When Mg$_{4}$HgPbSe$_{4}$Te$_{2}$ (space group Cm) (-3% (010) biaxial strain) is calculated with SCAN+rVV10, the electron effective mass m* is 0.24 m₀.